Calculated properties

We ran r²SCAN+U on FrTiVF6 (Imma, no. 74) and found that its DOS effective mass m_d* of the conduction band is 6.5 m₀, its CB effective density of states at room temperature is 4.2e+20 cm^-3, its energy of the next same-spin conduction band above the lowest conduction band is 0.13 eV, its energy offset to the CBM of the other spin channel is 0.72 eV, its effective mass of holes is 5.4 m₀ and its hole DOS mass m_dh is 4.2 m₀. When Ba2AmTiO6 (Fm-3m, no. 225) is calculated with r²SCAN, the DOS effective mass m_d* of the conduction band is 15 m₀, the CB effective density of states at room temperature is 1.4e+21 cm^-3, the energy of the next same-spin conduction band above the lowest conduction band is 0.00 eV, the effective mass of holes is 3.3 m₀, the hole DOS mass m_dh is 4.4 m₀ and the 300 K effective density of valence-band states N_V is 2.3e+20 cm^-3.